Simulation summary

r2SCAN meta-GGA predicts that magnesium tetraboride (MgB4) (space group Pnma, orthorhombic) (-1.2% equibiaxial strain in (100)) has a hole effective mass (harmonic mean over directions) of 0.200 m₀, an E(ε) − E(0) of 3.103 meV per atom and a mean in-plane stress σ_∥ (positive = tensile) of -4.635 GPa. OFR2 predicts that Ta2Ni2Au (space group P4/mbm, tetragonal) has a calculated band-gap energy of 0.0 eV.